Computed values

Task: estimate the PET-OMat-S (machine-learned potential) result for Al3In2P2Sb3 (R3m, No. 160) (under 0.5 GPa).
Answer: volume per atom 28 A^3/atom

Task: estimate the HISS+SOC result for NaBiOTe (P4/nmm).
Answer: volume per atom 22 A^3/atom